Simulation summary

PBEsol on HSE06 geometries run on α-quartz SiO2 (P3_221, trigonal), substitutional Cr impurity at the Si site (CrSi), charge -1, spin 3/2, about C2 symmetry, nucleus: O with 1 Si at 1.58 Å and 1 Cr at 1.83 Å, 1.83 Å from the atom with the most spin, mean of 2 alike finished: a_iso(¹⁷O) = 0.70 MHz, ¹⁷O anisotropic HFCC A_aniso (A∥ = A_iso + 2A_aniso) = 2.10 MHz, CQ(¹⁷O) = -3.82 MHz, site spin magnetisation (Voronoi-cell integration) = 0.056 electrons
r2SCAN on HSE06 geometries run on alpha-Al2O3 (R-3c), interstitial C, charge +1, spin 1/2, about C1 symmetry, nucleus: O with 4 Al at 1.86 to 1.91 Å, 2.36 Å from the atom with the most spin (remark: this charge is never the stable one; in a test radical the isotropic part was over 25% off the all-electron value) finished: a_iso(¹⁷O) = -14.0 MHz, ¹⁷O anisotropic HFCC A_aniso (A∥ = A_iso + 2A_aniso) = -3.91 MHz
HSE06 run on m-HfO2, substitutional Co impurity at the Hf site (CoHf), charge +2, spin 3/2, about C1 symmetry, nucleus: O with 3 Hf at 2.13 to 2.20 Å, 2.9 Å from the atom with the most spin (remark: a lower, rearranged state exists; the ground state is unsure) finished: a_iso(¹⁷O) = -16.7 MHz, ¹⁷O anisotropic HFCC A_aniso (A∥ = A_iso + 2A_aniso) = -39.8 MHz, CQ(¹⁷O) = -12.6 MHz, EFG asymmetry parameter η = 0.04, site spin magnetisation (Voronoi-cell integration) = 0.767 electrons, integrated s spin density inside the atomic PAW sphere = 0.012 electrons
HSE06 run on InGaZnO4 (P2/m), W on In's site next to a vacancy of In, Ga and Zn ordered in rows, charge +2, spin 1, on the In site with 6 O at a mean 2.19 Å and the In site with 6 O at a mean 2.19 Å, about C2 symmetry, nucleus: O with 2 Ga at 1.90 Å and 1 Zn at 1.99 Å, 2.85 Å from the atom with the most spin, mean of 2 alike finished: a_iso(¹⁷O) = -1.89 MHz, ¹⁷O anisotropic HFCC A_aniso (A∥ = A_iso + 2A_aniso) = -2.39 MHz, CQ(¹⁷O) = 5.13 MHz, EFG asymmetry parameter η = 0.32, site spin magnetisation (Voronoi-cell integration) = 0.024 electrons, integrated s spin density inside the atomic PAW sphere = 0.001 electrons